Calculated properties

ωB97M-V/SMD//B3LYP-D4 predicts that Si–O bond cleavage in Si(OH)3-OSn(OH)3 (tin silicate cluster model) by H3PO4 in aqueous solution (with 3 extra explicit water molecules and 1 M etchant, via an associative route) (remark: this method missed its lab check; in ωB97M-V/SMD it lies below a neighboring minimum, so is no barrier from that side; includes the metal's uptake of water; the metal may hold too few waters; forms with a further bridge, which can be much lower, were left out) has a Gibbs energy of the third transition state relative to the separated reactants (H transfer, 25 °C) of 5.6 kJ/mol, a Gibbs energy of the fourth transition state relative to the separated reactants (H transfer, 25 °C) of 7.5 kJ/mol and a Gibbs energy of the fifth transition state relative to the separated reactants (Si-O breaks, 25 °C) of 2.2 kJ/mol.
r2SCAN-D4/SMD//B3LYP-D4 predicts that Si-N hydrolysis in Si(OH)3-N(SiH3)2 (SiN cluster model, aqueous, ethylenediamine-assisted) (with 3 extra explicit water molecules and 1 M etchant, via an associative route) (remark: this method missed its lab check; in ωB97M-V/SMD it lies below a neighboring minimum, so is no barrier from that side) has a Gibbs energy of the third transition state relative to the separated reactants (Si-N breaks and H transfer, 25 °C) of 47.8 kJ/mol.
ωB97M-V/C-PCM//B3LYP-D4 gives the aqueous cleavage of the Si-H bond of Si(GeH3)2(SiH3)-H (a cluster model of SiGe) by OH⁻ (3 further explicit waters, etchant at 1 mol/L, associative path) (remark: this method missed its lab check; in ωB97M-V/SMD it lies below a neighboring minimum, so is no barrier from that side) a Gibbs energy of the third transition state relative to the separated reactants (H transfer, 25 °C) of 58.3 kJ/mol.
PBE0-D3(BJ)/SMD//B3LYP-D4 predicts that HF2⁻-mediated Si–O bond breaking with NH4⁺ participation in the SiO2 model compound SiF3-OSi(OH)3 in water (3 extra explicit H2O, [preassociated etchant] = 1 M, associative mechanism) (remark: this method missed its lab check; in ωB97M-V/SMD it lies below a neighboring minimum, so is no barrier from that side) has a Gibbs energy of the third transition state relative to the separated reactants (H transfer, 25 °C) of -23.9 kJ/mol.
LC-ωPBE-D3(BJ)/SMD//B3LYP-D4 predicts that the aqueous cleavage of the Si-O bond of Si(OSiH3)F2-OSiH3 (a cluster model of SiO2) by H2F3⁻ (3 further explicit waters, etchant at 1 mol/L, associative path) (remark: this method missed its lab check; in ωB97M-V/SMD it lies below a neighboring minimum, so is no barrier from that side) has a Gibbs energy of the third transition state relative to the separated reactants (H transfer, 25 °C) of 6.9 kJ/mol.
r2SCAN-D4/SMD//B3LYP-D4 predicts that the breaking of the Hf-O bond by HCl(aq) in hafnium silicate modeled as the cluster Hf(OH)3-OSi(OH)3 (pathway with the new ligand coordinating to the metal first, 3 additional explicit waters, preformed etchant complex at 1 mol/L) (remark: this method missed its lab check; no saddle was found, so a constrained structure stands in for it; includes the metal's uptake of water; the metal may hold too few waters; forms with a further bridge, which can be much lower, were left out) has a Gibbs energy of the third transition state relative to the separated reactants (Hf-O breaks, 25 °C) of -14.4 kJ/mol.
PBE0-D3(BJ)/SMD//B3LYP-D4 predicts that the aqueous cleavage of the Si-O bond of Si(OH)-O at a corner of the prism Si6O9, on the edge between its two triangles, whose other corners bear H (a cluster model of SiO2) by acid hydrolysis with H3O⁺ (with 3 extra explicit water molecules and 1 M etchant, via an associative route) (remark: this method missed its lab check; in ωB97M-V/SMD it lies below a neighboring minimum, so is no barrier from that side; probably too high, as the hydronium must stay beside the bond) has a Gibbs energy of the third transition state relative to the separated reactants (Si-O breaks and H transfer, 25 °C) of 99.6 kJ/mol.
r2SCAN-D4/SMD//B3LYP-D4 gives the reaction in water of the OH⁻ anion with the silicon nitride model compound Si(OH)3-NH2 to break the Si–N bond (1 further explicit water, etchant at 1 mol/L, associative path) (remark: this method missed its lab check; in ωB97M-V/SMD it lies below a neighboring minimum, so is no barrier from that side; with so few waters the separated reactants lie too high, so the etchant seems too reactive) a Gibbs energy of the third transition state relative to the separated reactants (H transfer, 25 °C) of -19.7 kJ/mol and a Gibbs energy of the fourth transition state relative to the separated reactants (Si-N breaks, 25 °C) of -12.8 kJ/mol.
DLPNO-CCSD(T)/CBS//B3LYP-D4 plus ωB97M-V/SMD solvation gives the aqueous cleavage of the Si-Si bond of Si(SiH3)F2-SiH3 (a cluster model of silicon) by water (helped by F⁻) (3 further explicit waters, etchant at 1 mol/L, associative path) (remark: this method missed its lab check; in ωB97M-V/SMD it lies below a neighboring minimum, so is no barrier from that side) a Gibbs energy of the third transition state relative to the separated reactants (H transfer, 25 °C) of 48.2 kJ/mol.
r2SCAN-D4/SMD//B3LYP-D4 predicts that the wet-etch step in which aqueous OH⁻ breaks the Si-H bond of SiGeSn (modeled as the cluster Si(SiH3)(SnH3)(OH)-H) (with 3 extra explicit water molecules and 1 M etchant, via an associative route) (remark: this method missed its lab check; in ωB97M-V/SMD it lies below a neighboring minimum, so is no barrier from that side) has a Gibbs energy of the third transition state relative to the separated reactants (H transfer, 25 °C) of 2.7 kJ/mol.
r2SCAN-D4/SMD//B3LYP-D4 predicts that the aqueous cleavage of the Si-O bond of Si(CH=CH2)(OH)2-OSiH3 (a cluster model of a low-k film or a silane's monolayer) by HF with H3O⁺ (3 extra explicit H2O, [preassociated etchant] = 1 M, associative mechanism) (remark: this method missed its lab check; in ωB97M-V/SMD it lies below a neighboring minimum, so is no barrier from that side) has a Gibbs energy of the third transition state relative to the separated reactants (Si-O breaks, 25 °C) of 41.5 kJ/mol.
LC-ωPBE-D3(BJ)/SMD//B3LYP-D4 gives the cleavage of the Ga–P bond by aqueous HF2⁻ in the Ga(OH)2(H2O)-PH2 cluster model of GaP (pathway with the entering group first bound to the metal, at 1 M etchant with 3 more explicit waters) (remark: this method missed its lab check; in ωB97M-V/SMD it lies below a neighboring minimum, so is no barrier from that side; includes the metal's uptake of water; the metal may hold too few waters) a Gibbs energy of the third transition state relative to the separated reactants (Ga-P breaks, 25 °C) of -5.2 kJ/mol.
ωB97M-V/C-PCM//B3LYP-D4 gives hydrolytic cleavage of the silicon–oxygen bond of the SiO2 model compound Si(OH)F2-OSiH3 facilitated by aqueous H3PO4 (with 3 extra explicit water molecules and 1 M etchant, via an associative route) (remark: this method missed its lab check; in ωB97M-V/SMD it lies below a neighboring minimum, so is no barrier from that side) a Gibbs energy of the third transition state relative to the separated reactants (H transfer, 25 °C) of 37.9 kJ/mol.
PBE0-D3(BJ)/SMD//B3LYP-D4 predicts that Si-N bond scission by aqueous H2SO4 in SiF3-N(SiH3)2 (a model cluster for Si3N4) (3 extra explicit H2O, [preassociated etchant] = 1 M, associative mechanism) (remark: this method missed its lab check; in ωB97M-V/SMD it lies below a neighboring minimum, so is no barrier from that side) has a Gibbs energy of the third transition state relative to the separated reactants (H transfer, 25 °C) of 37.9 kJ/mol.
ωB97M-V/SMD//B3LYP-D4 predicts that aqueous Si-N scission with F⁻ as the etching species (Si(CH3)(OH)2-NHSiH3 cluster for SiCN) (with 3 extra explicit water molecules and 1 M etchant, via an associative route) (remark: this method missed its lab check; in ωB97M-V/SMD it lies below a neighboring minimum, so is no barrier from that side) has a Gibbs energy of the third transition state relative to the separated reactants (Si-N breaks and H transfer, 25 °C) of 65.6 kJ/mol.
ωB97M-V/C-PCM//B3LYP-D4 gives the aqueous cleavage of the Hf-O bond of HfF3-OSi(OH)3 (a cluster model of a silicate of Hf) by F⁻ (3 further explicit waters, etchant at 1 mol/L, a path on which the metal first binds the new group) (remark: this method missed its lab check; no saddle was found, so a constrained structure stands in for it; includes the metal's uptake of water; the metal may hold too few waters; forms with a further bridge, which can be much lower, were left out) a Gibbs energy of the third transition state relative to the separated reactants (Hf-O breaks, 25 °C) of -95.4 kJ/mol.
ωB97M-V/SMD//B3LYP-D4 predicts that aqueous-phase Si–H scission by OH⁻ in the SiH(SiH3)2-H cluster model of Si (with 2 extra explicit water molecules and 1 M etchant, via an associative route) (remark: this method missed its lab check; in ωB97M-V/SMD it lies below a neighboring minimum, so is no barrier from that side) has a Gibbs energy of the third transition state relative to the separated reactants (H transfer, 25 °C) of 46.7 kJ/mol.
ωB97M-V/SMD//B3LYP-D4 predicts that the cleavage of the Si–C bond in Si(OH)3-C(SiH3)3 (model cluster for SiC or SiCO) by aqueous HF2⁻ (with 3 extra explicit water molecules and 1 M etchant, via an associative route) (remark: this method missed its lab check; in ωB97M-V/SMD it lies below a neighboring minimum, so is no barrier from that side) has a Gibbs energy of the third transition state relative to the separated reactants (3 H transfers, 25 °C) of 57.4 kJ/mol.
ωB97M-V/C-PCM//B3LYP-D4 predicts that the aqueous cleavage of the Si-N bond of Si(NH2)2F-NHSiH3 (a cluster model of silicon nitride) by HF (6 further explicit waters, etchant at 1 mol/L, associative path) (remark: this method missed its lab check; in ωB97M-V/SMD it lies below a neighboring minimum, so is no barrier from that side) has a Gibbs energy of the third transition state relative to the separated reactants (H transfer, 25 °C) of -0.6 kJ/mol and a Gibbs energy of the fourth transition state relative to the separated reactants (2 H transfers, 25 °C) of -17.7 kJ/mol.
PBE0-D3(BJ)/SMD//B3LYP-D4 predicts that Si-O hydrolysis aided by F⁻ (aqueous, SiO2 modeled as the cluster Si(OSiH3)2(OH)-OSiH3) (with 3 extra explicit water molecules and 1 M etchant, via an associative route) (remark: this method missed its lab check; in ωB97M-V/SMD it lies below a neighboring minimum, so is no barrier from that side) has a Gibbs energy of the third transition state relative to the separated reactants (H transfer, 25 °C) of 61.9 kJ/mol.
LC-ωPBE-D3(BJ)/SMD//B3LYP-D4 gives the wet-etch step in which aqueous OH⁻ breaks the Si-H bond of SiGe (modeled as the cluster SiH2(GeH3)-H) (with 3 extra explicit water molecules and 1 M etchant, via an associative route) (remark: this method missed its lab check; in ωB97M-V/SMD it lies below a neighboring minimum, so is no barrier from that side) a Gibbs energy of the third transition state relative to the separated reactants (H transfer, 25 °C) of 59.6 kJ/mol.
PBE0-D3(BJ)/SMD//B3LYP-D4 predicts that water-induced Si–O bond scission in aqueous Si(OSiH3)2F-OSiH3 (a molecular model of SiO2) (3 additional explicit water molecules, pure water, associative mechanism) (remark: this method missed its lab check; in ωB97M-V/SMD it lies below a neighboring minimum, so is no barrier from that side) has a Gibbs energy of the third transition state relative to the separated reactants (H transfer, 25 °C) of 51.5 kJ/mol.
PBE0-D3(BJ)/SMD//B3LYP-D4 gives the SiF-Si + HF2⁻ reaction in water (Si–Si cleavage below the dimer, H-capped Si9 cluster of Si(100)) (with 3 extra explicit water molecules and 1 M etchant, via an associative route) (remark: this method missed its lab check; no saddle was found, so a constrained structure stands in for it) a Gibbs energy of the third transition state relative to the separated reactants (Si-F forms and H transfer, 25 °C) of 84.7 kJ/mol.
r2SCAN-D4/SMD//B3LYP-D4 gives aqueous-phase scission of the germanium–oxygen bond in GeF3-OGe(OH)3 (a molecular model for GeO2) by HF (with 3 extra explicit water molecules and 1 M etchant, via an associative route) (remark: this method missed its lab check; in ωB97M-V/SMD it lies below a neighboring minimum, so is no barrier from that side) a Gibbs energy of the third transition state relative to the separated reactants (H transfer, 25 °C) of -64.3 kJ/mol and a Gibbs energy of the fourth transition state relative to the separated reactants (H transfer, 25 °C) of -56.7 kJ/mol.